Computed values

| compound | space group | case | method | remark | result |
|---|---|---|---|---|---|
| amorphous 4:1:1 indium-gallium-zinc oxide | - | O atom (bonded to 2 In and 1 Ga; 3.33 Å from the defect) at an O vacancy (charge +2; the missing O was bonded to 2 In and 2 Ga; nearest metals Ga at 2.2 Å, In at 2.3 Å, In at 2.5 Å, Ga at 2.8 Å and Zn at 3.3 Å) | r2SCAN | not checked against measurements; a learned potential made the glass; includes a lasting rearrangement of the glass; without the cell's charged background, about 0.2 eV higher per unit of positive charge; with the core hole its sign may differ | initial-state O 1s binding-energy shift (relative to its element's mean in the defect-free film) -0.60 eV; initial-state O 1s binding-energy shift (relative to the same atom without the defect) 0.31 eV |
| the transition state in the aqueous cleavage of the Ge-H bond of GeH(GeH3)2-H (a cluster model of germanium) by water | - | 3 further explicit waters, in pure water, direct path with no adduct; at this point: Ge-O forms, Ge-H breaks and 4 H transfers | B3LYP-D4/C-PCM | - | Ge-H distance (bond to the leaving group) 1.798 Å; magnitude of the imaginary frequency 278 cm-1; Ge-O distance (forming bond) 2.099 Å; angle between the forming bond and the bond to the leaving group 172 degrees |
| gas-phase ligand exchange between TiF4 and AlH(CH3)2 to form TiHF3 and Al(CH3)2F | - | - | ωB97X-D3(BJ) | - | Ti-H distance (new bond in the first product) 1.67 Å; Ti-H Mayer bond order (new bond in the first product) 0.97; Hirshfeld charge on the Ti in the first product 0.75 e; Al-F distance (new bond in the second product) 1.67 Å; Al-F Mayer bond order (new bond in the second product) 1.06; Hirshfeld charge on the Al in the second product 0.65 e |
| β-Si3N4(0001) surface terminated with 6.0 NH2 and 6.0 NH per nm² | - | band of the less bonded N-H stretch of hydrogen-bonded NH2 bonded to Mo and Si (one mode per cell) at the reacting site after the step Mo(CO)6 → Mo(CO)5* + CO, computational cell 1.5 nm² in area | r2SCAN+rVV10 | such values missed their lab check in r2SCAN+rVV10; the product may have lower forms; rough for a hydrogen-bonded group | anharmonic wavenumber (Morse estimate) 3283 cm-1 |
| ZnEt2 adsorbed on bare Cu(111) | - | coverage 0.67 per nm², intact | r2SCAN+rVV10 | at best metastable, as a reacted form is lower in r2SCAN+rVV10 | deformation energy of the surface 0.03 eV; deformation energy of the adsorbate 0.42 eV; interaction energy of the deformed adsorbate and surface -1.64 eV; nonlocal dispersion term of the adsorption energy -0.53 eV |
| a-InGaZnO4 (low density, 5.24 g/cc) | - | O atom (bonded to 1 Ga and 3 Zn; 3.61 Å from the defect) at interstitial H (charge -1; as H on metal; nearest metals Ga at 1.6 Å, Zn at 3.1 Å, Zn at 3.2 Å, Ga at 3.2 Å and Zn at 3.3 Å) | r2SCAN | such values missed their lab check; a learned potential made the glass; usually not the lowest form at this charge | quadrupole coupling C_Q of ¹⁷O 2.06 MHz; field-gradient asymmetry η 0.74 |
| single Bi atom on freestanding 1H-MoSe2 monolayer with an Se divacancy formed by removing the top and bottom Se atoms of one column | - | - | RPBE on r2SCAN+rVV10 geometries | not checked against measurements | barrier to pass through the sheet from where it lands 2.77 eV |
| gaseous MoI3 | - | - | PBE0-D3(BJ) | - | Mo-I distance (centre to ligand) 2.579 Å; intrinsic atomic orbital charge on the central Mo 0.71 e; Bader charge on the central Mo 1.13 e |
| dissociation of adsorbed cyclo[CH(O)CHCHCHCH] into adsorbed Cp and O on W(110) | - | - | harmonic transition-state theory on optB88-vdW//rev-vdW-DF2 | the same calculation in rev-vdW-DF2 missed its lab check on barriers | log10 of the forward rate constant in s⁻¹ (200 °C) 11.4; log10 of the forward rate constant in s⁻¹ (300 °C) 11.8; log10 of the forward rate constant in s⁻¹ (400 °C) 12.0; log10 of the backward rate constant in s⁻¹ (300 °C, per site at unit coverages) -2.3 |
| hafnium zirconium oxide HfZrO4 | P2_1 | As interstitial, ordered alloy, elemental reference states for all atomic chemical potentials | r2SCAN with HSE06 band edges | a lower state may be missing; not checked against measurements | formation energy with Fermi level in mid gap 6.48 eV; most stable charge with Fermi level in mid gap 3 e |
| rocksalt-structured AlN with substitutional Si (12.5% of cation sites) and charge-compensating cation vacancies (4.17% of cation sites) | - | stress-free, Al40Si6N48 SQS supercell, one configuration | r2SCAN+rVV10 | - | mean Bader charge of Al 2.54 e; mean Bader charge of Si 3.16 e; mean Bader charge of N -2.52 e |
| amorphous HfO2 surface with an OH density of 6.7 nm⁻² | - | reaction O-H* + Hf(NMe2)4 → O-Hf(NMe2)3* + HNMe2 (Hf(NMe2)4 = tetrakis(dimethylamido)hafnium) at a full inhibitor layer of 1,2,4-triazole (bound by triazole + OH* → C2H2N3* + H2O; 4.2 per nm²), less one molecule per cell,, surface cell area 1.19 nm², p = 10 Pa | transition-state theory on r2SCAN+rVV10 | not checked against measurements; from a constrained structure, not a true saddle; one patch of a glass that a learned potential made; the top may be a constrained point on the way into the layer; with estimated vibrations | log10 of the net rate per site in s⁻¹, ignoring competing reactions (150 °C) -1.6; log10 of the net rate per site in s⁻¹, ignoring competing reactions (250 °C) -2.8; log10 of the net rate per site in s⁻¹, ignoring competing reactions (350 °C) -3.6 |
| atomic O adsorbed on Ru(0001) precovered with 1.3 chd per nm² | - | 1.59 nm² cell, chd: 1,3-cyclohexadiene | optB88-vdW//rev-vdW-DF2 | the same calculation in rev-vdW-DF2 missed its lab check on clean surfaces; the search may have missed a lower arrangement of the layer; the clean surface's cell may differ in width | change in adsorption energy from the clean surface (positive if weaker) 0.01 eV |
| clean c-TaN(100) with a distorted structure | - | Si atom (bonded to N of the surface) of reacted SiCl4 (split into Si (on N) and 4 × Cl (on Ta)), surface coverage 0.65 nm⁻² | r2SCAN+rVV10 | the thin slab distorts; the surface is metastable, as it has a lower form; other products may be lower | bond length Si-N (to the surface) 1.85 Å; height above the adsorbate-free surface's top heavy atom 2.2 Å |
| reaction step from IrCl3* and BH2* to IrCl2* and BH2Cl* on the Ir(111) facet | - | - | r2SCAN+rVV10//rev-vdW-DF2 | the same calculation in rev-vdW-DF2 missed its lab check; only an estimate, as no saddle converged; further bonds break past the saddle | activation barrier from the separately adsorbed reactants 0.63 eV |
| surface-fluorinated wurtzite ZnO(10-10), θ(F) = 11.9 nm⁻² | - | reaction Zn(HCOO)* + F* + HCOOH(g) → Zn(HCOO)2* + HF(g) at a top Zn atom (originally bonded to 4 F and 1 O), periodic surface cell, 1.34 nm² in area | r2SCAN+rVV10 | not checked against measurements; the surface is metastable, as it has a lower form | reaction energy of the ligand's uptake -0.63 eV |
| amorphous Al2O3 sandwiched between two Pt(111) electrodes | - | Pt atom (bonded to 9 Pt at 2.70 to 2.84 Å and 2 Al at 2.83 to 2.96 Å; in the electrode's outer plane) in a stack | PBEsol ΔSCF on r2SCAN geometries | atoms' shifts narrowly missed their lab check; one small model of the interface | core-level Pt 4f binding-energy shift (relative to the mean line inside the electrode) -0.07 eV; initial-state part of the Pt 4f shift (relative to the mean line inside the electrode) -0.28 eV; final-state (screening) part of the Pt 4f shift (relative to the mean line inside the electrode) 0.21 eV |
| C | Fd-3m | substitutional Zr atom | HSE06 | not converged with the cell's size | zero phonon line (hole capture at charge -1) 4.79 eV; relaxation energy (hole capture at charge -1) 0.26 eV; mean phonon energy (hole capture at charge -1) 45 meV; classical barrier to nonradiative capture (hole capture at charge -1) 19.34 eV; emission peak if radiative (hole capture at charge -1) 4.52 eV; emission width at 300 K (hole capture at charge -1) 0.31 eV |
| bare TiSi2 (001) substrate (C54 phase) | - | C atom (bonded to H, C and N) of intact adsorbed pyridine, surface coverage 0.64 nm⁻² | PBEsol ΔSCF on r2SCAN+rVV10 geometries | not checked against measurements; the thin slab distorts; the surface is metastable, as it has a lower form | core-level C 1s binding-energy shift (relative to C bonded to H, N and C in gaseous pyridine, after adding the adsorbate-free surface's work function) -2.70 eV |
| Al_Hf + V_O complex at the (100)-plane 180° domain wall in Pca2₁ orthorhombic Hf0.5Zr0.5O2 | - | tetragonal pattern preserved, polar layers aligned, layered cation ordering along c, charge state +1, defect at (0, 0, 0) and (0.25, -0.25, 0.25) in the nonpolar parent cell, 3-fold coordinated O site, one defect per 51 Å² of wall area | r2SCAN on r2SCAN+rVV10 geometries | not checked against measurements; the defect partly reverses its neighbours; the defect changes its form as the wall passes; uncorrected for its images' field, which can attract the wall | size of its energy difference between the two domains 0.361 eV |
| (100) ScF3 at the fivefold site | - | reaction Sc* + 3 F* + 3 SiI4(g) → Sc vacancy + ScI3(g) + 3 SiFI3(g) at a top Sc atom (originally bonded to 5 F), periodic surface cell, 1.62 nm² in area | ωB97M-V//r2SCAN+rVV10 | r2SCAN+rVV10 missed its lab check on which materials etch; the vacancy's form may be peculiar to r2SCAN+rVV10 | overall reaction energy per atom removed 4.46 eV |
| Ir-Al compound IrAl | Pm-3m | freestanding [100]-oriented nanowire, 0.96 nm in diameter,, 16 atoms/cell, cell formula Al8Ir8 | RPBE on rescaled r2SCAN geometries | this method missed its lab check on elements' work functions | work function 4.44 eV |
| gas-phase dissociative ionization e⁻ + ZrF4(py) → ZrF3(py) + F⁺ + 2 e⁻ | - | py: pyridine | r2SCAN-D4//ωB97X-D3(BJ) | not checked against measurements | thermochemical threshold energy at 0 K 23.87 eV |
| Al(CH3CH(CH3)O)I2 adsorbed on Al-terminated γ-TiAl(110) | - | - | RPBE//rev-vdW-DF2 | the same calculation in rev-vdW-DF2 missed its lab check on binding energies; some starts fell apart, so it may be short-lived | harmonic free energy of adsorption at 10 Pa (200 °C) -0.01 eV; harmonic free energy of adsorption at 10 Pa (300 °C) 0.29 eV; harmonic free energy of adsorption at 10 Pa (400 °C) 0.59 eV |